ordered Rb0.5Na0.5H [P4/mmm, no. 123] was studied in DFT-PBE, where its ⟨ε∞⟩ equals 3.083, its n∞ (orientational average) equals 1.756 and its optical birefringence (extraordinary minus ordinary) equals -0.015.